Calculated properties

| Compound | Space group | Functional | Result |
|---|---|---|---|
| Li2CuBr3 | Imm2 | r2SCAN | nearest neighbours (Cu–Br) 2.46 Å; nearest neighbours (Li–Br) 2.52 Å |
| monoclinic rubidium sodium scandium chloride RbNaScCl5 | C2/c, monoclinic | r2SCAN+rVV10 | nearest neighbours (Sc–Cl) 2.46 Å; nearest neighbours (Na–Cl) 2.62 Å; nearest neighbours (Rb–Cl) 3.24 Å |
| C4H4ClN3 | Cmce | r2SCAN+rVV10 | nearest neighbours (H–N) 1.02 Å; nearest neighbours (C–H) 1.09 Å; nearest neighbours (C–N) 1.33 Å; nearest neighbours (C–C) 1.39 Å; nearest neighbours (C–Cl) 1.73 Å |
| hexagonal rubidium magnesium bromide RbMgBr3 | P6_3/mmc, hexagonal | r2SCAN+rVV10 | nearest neighbours (Mg–Br) 2.65 Å; nearest neighbours (Rb–Br) 3.70 Å |
| monoclinic intermetallic La4CuGa | P2_1/m, monoclinic | r2SCAN | nearest neighbours (La–Cu) 2.78 Å; nearest neighbours (La–Ga) 3.17 Å |
| orthorhombic C12I4F6 | P2_12_12, orthorhombic | r2SCAN+rVV10 | nearest neighbours (C–F) 1.33 Å; nearest neighbours (C–C) 1.39 Å; nearest neighbours (C–I) 2.07 Å |
| KLiTlBr3 | P21/m | r2SCAN+rVV10 | nearest neighbours (Li–Br) 2.45 Å; nearest neighbours (Tl–Br) 3.08 Å; nearest neighbours (K–Br) 3.23 Å |
| tetragonal intermetallic TiNb14In | P4/mmm, tetragonal | r2SCAN | nearest neighbours (Nb–Nb) 2.79 Å; nearest neighbours (Ti–Nb) 2.86 Å; nearest neighbours (Nb–In) 2.95 Å |
| monoclinic BaPoO3 | P2_1/m, monoclinic | r2SCAN | nearest neighbours (Po–O) 1.99 Å; nearest neighbours (Ba–O) 2.72 Å |
| hexagonal manganese iron oxide Mn3FeO8 | P6_3mc, hexagonal | r2SCAN+U | nearest neighbours (Mn–O) 1.89 Å; nearest neighbours (Fe–O) 1.92 Å |
| triclinic CaAl2(CO3)2(OH)4·4H2O | P-1, triclinic | r2SCAN+rVV10 | nearest neighbours (H–O) 0.98 Å; nearest neighbours (C–O) 1.26 Å; nearest neighbours (Al–O) 1.85 Å; nearest neighbours (Ca–O) 2.36 Å |
| orthorhombic intermetallic Mg2Ag5Sn2 | Amm2, orthorhombic | r2SCAN | nearest neighbours (Mg–Ag) 2.78 Å; nearest neighbours (Ag–Sn) 2.80 Å; nearest neighbours (Ag–Ag) 2.82 Å |
| Pd2CuZn3Al3 | P-62m | r2SCAN | nearest neighbours (Cu–Zn) 2.48 Å; nearest neighbours (Pd–Zn) 2.60 Å; nearest neighbours (Cu–Al) 2.67 Å |
| monoclinic intermetallic Nb2Pd4Pt | C2/m, monoclinic | r2SCAN | nearest neighbours (Nb–Pt) 2.72 Å; nearest neighbours (Pd–Pd) 2.73 Å; nearest neighbours (Nb–Pd) 2.75 Å |
| rhombohedral sodium zinc scandium fluoride Na2Zn3ScF12 | R-3m, rhombohedral | r2SCAN | nearest neighbours (Zn–F) 1.93 Å; nearest neighbours (Sc–F) 2.03 Å; nearest neighbours (Na–F) 2.40 Å |
| hexagonal intermetallic YSc2Al6 | P6/mmm, hexagonal | r2SCAN | nearest neighbours (Al–Al) 2.54 Å; nearest neighbours (Sc–Al) 3.06 Å; nearest neighbours (Y–Al) 3.09 Å |